triclinic zinc metatitanate (space group P-1), neutral Zn vacancy (V_Zn), supercell size: 30 atoms, reference: pure elements by SevenNet-0 (machine-learned potential) → formation energy 4.77 eV
tetragonal BaNi2SnSb (space group P4/nmm), neutral Ba vacancy (V_Ba), supercell size: 30 atoms, reference: pure elements by optB88-vdW (remark: doubtful: it includes the strain energy of another functional's geometry) → formation energy 3.09 eV
InAsS3, neutral S vacancy (V_S) (next to 1 As and 2 In) in a sheet, supercell size: 20 atoms, reference: pure elements by SevenNet-0 (machine-learned potential) → formation energy 0.95 eV
cubic PtGaGe (space group F-43m), neutral Ga vacancy (V_Ga), supercell size: 24 atoms, reference: pure elements by PET-MAD-S 1.6 (machine-learned potential) → formation energy 1.25 eV
Rh4PdAl5 (space group P4/mmm), neutral Pd vacancy, 40-atom cell, from the pure elements by rVV10 (remark: doubtful: it includes the strain energy of another functional's geometry) → formation energy 1.43 eV
orthorhombic Ca3NbN3 (space group Cmcm), neutral Ca vacancy (V_Ca) (4-fold site), supercell size: 28 atoms, reference: pure elements by r²SCAN → formation energy 4.30 eV
triclinic GaAl6P3As4 (space group P-1), neutral Ga-on-As antisite defect (Ga_As) (next to 4 Al and 2 Ga), supercell size: 28 atoms, reference: pure elements by WC (remark: doubtful: it includes the strain energy of another functional's geometry) → formation energy 0.62 eV
trigonal TiSn3S6Se2 (space group P3m1), neutral Sn vacancy (V_Sn) (site 3 of 3), supercell size: 36 atoms, reference: pure elements by r²SCAN+D3(BJ) → formation energy 4.82 eV
monoclinic MgZr3Ni8 (space group Cm), neutral Mg-on-Zr antisite defect (Mg_Zr) (next to 1 Mg, 12 Ni and 3 Zr), supercell size: 36 atoms, reference: pure elements by BEEF-vdW (remark: doubtful: it includes the strain energy of another functional's geometry) → formation energy 0.49 eV
orthorhombic InBPAs (space group Pmm2), neutral In vacancy (V_In), supercell size: 32 atoms, reference: pure elements by HSE06 (remark: doubtful: it includes the strain energy of another functional's geometry) → formation energy 0.58 eV
cubic Hf4BN3 (space group Pm-3m), neutral interstitial N (N_i), supercell size: 32 atoms, reference: pure elements by LDA (remark: doubtful: it includes the strain energy of another functional's geometry) → formation energy 0.78 eV
CuIrGeS4 (space group Imma), neutral S-on-Ir antisite, 28-atom cell, from the pure elements by LDA (remark: doubtful: it includes the strain energy of another functional's geometry) → formation energy 2.89 eV